1. loss of one H atom from adsorbed CH3CH(CH2)CH3 to the surface, forming CH3C(CH2)CH3* and H*, on Al-terminated Ni2Al3(10-11): RPBE//rev-vdW-DF2 (remark: not checked against measurements) reaction energy E_rxn, non-interacting separate adsorbates -0.02 eV
2. the reaction Si3H8* → SiH3SiH2* + SiH3* on Si-terminated NiSi2(111) precovered with 5.2 CH2CHCH2 per nm², 1.15 nm² cell: optB88-vdW//rev-vdW-DF2 (remark: not checked against measurements; the surface itself rearranges; the layer rearranges into a higher form than its reference, and a lower one may exist; the layer has a lower arrangement that the search missed; the search may have missed a lower arrangement of the layer) reaction energy E_rxn, non-interacting separate adsorbates 0.49 eV
3. OH* dissociation to H* and O* on the Ir(100) surface: RPBE//rev-vdW-DF2 (remark: not checked against measurements) reaction energy E_rxn, non-interacting separate adsorbates 0.07 eV
4. N2O* → NO* + N* on ethylbenzene-precovered Mo(110) (1.7 molecules/nm²), 1.75 nm² cell, PhEt: ethylbenzene: optB88-vdW//rev-vdW-DF2 (remark: not checked against measurements; it may split as it lands; the search may have missed a lower arrangement of the layer) reaction energy E_rxn, non-interacting separate adsorbates -2.16 eV
5. MgF2(110), ligand transfer F* + SiCl3(CH3) → Cl* + SiFCl2(CH3), which hands Cl to a top Mg atom (originally bonded to 5 F), 1.58 nm² cell: rev-vdW-DF2//r2SCAN+rVV10 (remark: not checked against measurements; the ligand ends on another atom) overall reaction energy, separated reactants to separated products -0.05 eV, energy to desorb the gaseous product 0.37 eV
6. the reaction RuCl* + H* → Ru* + HCl* on Al/Ru-terminated RuAl(110): rev-vdW-DF2 (remark: this method puts whole depositions too far uphill) reaction energy E_rxn, non-interacting separate adsorbates 1.92 eV
7. a-Si:H with C_H = 10 at.% (simulation cell: H12Si108), reaction Si-H + CH3OH → Si-OCH3 + H2 of one molecule with one Si-H bond, for a typical Si–H bond of 1.5 Å, d(Si–H) = 1.50 Å and d(Si–Si) = 2.38, 2.39, 2.41 Å at the attacked Si, departing H coordinated to 1 Si: r2SCAN on r2SCAN+rVV10 geometries (remark: the same calculation in r2SCAN+rVV10 missed its lab check on reaction energies; a learned potential made the glass; some cells of the glass have a lower form) ΔE_rxn (vs. free molecule + empty glass, by-product removed to the gas phase, negative = favourable) 0.38 eV
8. Langmuir–Hinshelwood step CH3OH* + O* → CH3O* + OH* on the (0001) surface of Ru precovered with 5.9 O per nm², periodic surface cell of 1.02 square nanometres: rev-vdW-DF2 (remark: not checked against measurements) reaction energy E_rxn, non-interacting separate adsorbates 0.30 eV
9. reaction cyclo[C(CHCH)CHCHCHCH]* → CHCHCHCHCCHCH* on Ni/Si-terminated NiSi(010) (axes b < a < c): rev-vdW-DF2 (remark: not checked against measurements) reaction energy E_rxn, non-interacting separate adsorbates 0.20 eV
10. the reaction AlCl2F* → AlClF* + Cl* on Al-terminated D023-ZrAl3(110): rev-vdW-DF2 (remark: this method puts whole depositions too far uphill) reaction energy E_rxn, non-interacting separate adsorbates 0.08 eV
11. (110) diamond surface with H coverage, reaction Cl(g) + H* → HCl(g) (abstraction by a radical) at a surface C atom, 1.07 nm² simulation cell: HSE06-D3(BJ)//r2SCAN+rVV10 with a CCSD(T) cluster correction (remark: not checked against measurements) reaction energy ΔE, separated reactants → separated products -0.10 eV
12. α-cristobalite SiO2(101) with 4.9 single silanols per nm², etch step (*NH)SiF3 + HF(g) + H2O(g) → *NH2 + H2O(g) + SiF4(g) (HF breaking the last Si-N back bond, with H2O as the proton's relay), 1.63 nm² cell: r2SCAN+rVV10 (remark: not checked against measurements; the reference surface relaxed to a lower form) overall reaction energy (isolated reactants to isolated products) -0.54 eV, adsorbed product complex energy with respect to the isolated reactants -1.37 eV
13. reaction Pt(MeCp)* + O* → Pt* + cyclo[C(CH3)(O)CHCHCHCH]* on Pt(111): RPBE//rev-vdW-DF2 (remark: this method puts whole depositions too far uphill) reaction energy E_rxn, non-interacting separate adsorbates 0.94 eV
14. surface step Si3H8* → SiH3SiH2* + SiH3* on Si-terminated C54-TiSi2(111) with a preadsorbed I coverage of 5.9 nm⁻², periodic surface cell of 1.36 square nanometres: optB88-vdW//rev-vdW-DF2 (remark: not checked against measurements; it may split as it lands; the layer rearranges into a higher form than its reference, and a lower one may exist; the surface itself rearranges; the layer has a lower arrangement that the search missed) reaction energy E_rxn, non-interacting separate adsorbates -0.07 eV
15. elementary step SiH3Cl* → SiH2Cl* + H* on the Si-terminated (10-12) surface of NbSi2 at a preadsorbed Si coverage of 13.7 nm⁻², periodic surface cell of 1.53 square nanometres: r2SCAN+rVV10//rev-vdW-DF2 (remark: not checked against measurements; the surface itself rearranges; the layer has a lower arrangement that the search missed) reaction energy E_rxn, non-interacting separate adsorbates -1.09 eV
16. the reaction CH3C(CH2)NCCHN* → CH3C(CH)NCCHN* + H* on Co/Si-terminated CoSi2(110): optB88-vdW//rev-vdW-DF2 (remark: not checked against measurements) reaction energy E_rxn, non-interacting separate adsorbates -0.07 eV
17. H-terminated Ge(111) (one H per surface Ge atom), etch step (*Ge)SiF3 → *GeF + SiF2(g) (SiF2 leaving), lateral cell size: 1.25 nm²: HSE06-D3(BJ)//r2SCAN+rVV10 (remark: r2SCAN+rVV10 missed its lab check on desorption) ΔE_rxn (to separated products) 3.11 eV, E_des of the gaseous product 0.41 eV
18. amorphous SnO2, reaction Sn-O + HBr → Sn-Br + H-O of one molecule with one Sn-O bond, at one 1.98 Å bond picked for a low product, with the attacked Sn bonded to 6 O, and the leaving O to 2 Sn at an angle of 125° to the bond: r2SCAN on r2SCAN+rVV10 geometries (remark: the same calculation in r2SCAN+rVV10 missed its lab check on reaction energies; a learned potential made the glass; other bonds change too; the search is unsure in glasses with a metal; the molecule falls apart with no barrier; includes a lasting rearrangement of the glass) reaction energy relative to the gas-phase molecule and the pristine glass (negative = exothermic) 0.43 eV
19. loss of one N atom from adsorbed CH2CH(CH2)N to the surface, forming CH2CHCH2* and N*, on Al-terminated NiAl(100): r2SCAN+rVV10//rev-vdW-DF2 (remark: not checked against measurements) reaction energy E_rxn, non-interacting separate adsorbates -0.32 eV
20. reaction Mo(N(CH3)2)4* + H* → Mo(N(CH3)2)3* + HN(CH3)2* on Si-terminated hexagonal MoSi2(10-11): RPBE//rev-vdW-DF2 (remark: this method puts whole depositions too far uphill) reaction energy E_rxn, non-interacting separate adsorbates -1.50 eV
21. reaction SiH2CH3* → SiHCH3* + H* on Si-terminated ZrSi2(021) (axes c < a < b): rev-vdW-DF2 (remark: not checked against measurements) reaction energy E_rxn, non-interacting separate adsorbates -0.29 eV
22. the reaction Al(hfac)(CH3)* → Al(hfac)* + CH3* on Al/Cu-terminated η2-CuAl(001) (axes b < c < a), hfac: hexafluoroacetylacetonate: RPBE//rev-vdW-DF2 (remark: this method puts whole depositions too far uphill) reaction energy E_rxn, non-interacting separate adsorbates 0.68 eV
23. otherwise clean 2×1-reconstructed Si(001) with one P atom at the closest like top site that shares no bond with the site, reaction SiH2Cl* → SiHCl* + H* (decomposition of an adsorbed fragment; the group's H moves to a surface Si atom that is three or more bonds from its site, and its Si atom bonds to a surface Si atom that is two bonds from its site) at the two atoms of one dimer (Si-SiH2Cl and Si-Cl), 2.36 nm² simulation cell: HSE06-D3(BJ)//r2SCAN+rVV10 (remark: not checked against measurements; a bare dimer is flat rather than buckled in some state; the reference surface relaxed to a lower form) reaction energy ΔE -0.45 eV, reaction energy for forming the product at the most favorable site found -0.80 eV
24. adsorbed CHNH splitting into adsorbed CH and NH on θ-CuAl2(101) (Al/Cu-terminated): rev-vdW-DF2 (remark: not checked against measurements) reaction energy E_rxn, non-interacting separate adsorbates -0.44 eV
25. bare amorphous HfO2, etch step Br2(g) → Br (on 1 Hf and 1 O) + Br (on 1 Hf) (Br2 breaking its Br-Br bond), 1.19 nm² cell: rev-vdW-DF2//r2SCAN+rVV10 (remark: not checked against measurements; one patch of a glass that a learned potential made) reaction energy referenced to the separated reactants -0.84 eV, reaction energy of the same dissociation from separated reactants to the lowest-energy product found (bonding may differ from the equation) -1.30 eV
26. the reaction Rh(CO)* → Rh* + CO* on Si-terminated MnP-type RhSi(011) (axes b < a < c) precovered with 15.2 Si per nm², 1.58 nm² cell: r2SCAN+rVV10//rev-vdW-DF2 (remark: this method puts whole depositions too far uphill; the surface itself rearranges) reaction energy E_rxn, non-interacting separate adsorbates 1.20 eV
27. otherwise clean (110)-oriented AlSb surface, reaction H* + H* → H2(g) (recombinative desorption) at two bonded surface atoms (Al-H and Sb-H), 1.61 nm² simulation cell: rev-vdW-DF2//r2SCAN+rVV10 (remark: not checked against measurements) ΔE_rxn (separated products) -0.01 eV, ΔE_rxn (adsorbed products, before desorption) -0.06 eV, desorption energy of the volatile product 0.05 eV
28. reaction Al(CH3)3* → Al(CH3)2* + CH3* on Al/Ir-terminated IrAl(110) precovered with 9.8 F per nm², periodic surface cell of 1.02 square nanometres: rev-vdW-DF2 (remark: this method puts whole depositions too far uphill; the surface itself rearranges; the layer rearranges into a higher form than its reference, and a lower one may exist; an adsorbed state may be short-lived; it may split as it lands; the layer has a lower arrangement that the search missed; the search may have missed a lower arrangement of the layer; may include a further rebuilding of the surface) reaction energy E_rxn, non-interacting separate adsorbates -0.54 eV
29. organosilicate glass (SiCOH) with 25% of its bridges as Si-CH2-Si (Si32C16O48H32 model), reaction Si-C + H2S → Si-SH + H-C of one molecule with one Si-C bond, lowest among the bonds of this kind examined: r2SCAN+rVV10 (remark: this method missed its lab check on reaction energies; the glass is a bond-switching model) reaction energy relative to the gas-phase molecule and the pristine glass (negative = exothermic) -0.64 eV
30. amorphous SrTiO3, reaction Sr-O + HF → Sr-F + H-O of one molecule with one Sr-O bond, mean over 3 typical bonds: r2SCAN on r2SCAN+rVV10 geometries (remark: the same calculation in r2SCAN+rVV10 missed its lab check on reaction energies; a learned potential made the glass; the search is unsure in glasses with a metal; at some sites the attacked bond doesn't fully break) reaction energy relative to the gas-phase molecule and the pristine glass (negative = exothermic) -0.83 eV
31. C2H6(ads) → 2 CH3(ads) on Rh(100): RPBE//rev-vdW-DF2 (remark: not checked against measurements) reaction energy E_rxn, non-interacting separate adsorbates 0.53 eV
32. the reaction Rh(CH2CHCH2)* → Rh* + CH2CHCH2* on Al/Rh-terminated RhAl(110) precovered with 3.0 I per nm², 1.01 nm² cell: optB88-vdW//rev-vdW-DF2 (remark: this method puts whole depositions too far uphill) reaction energy E_rxn, non-interacting separate adsorbates 0.21 eV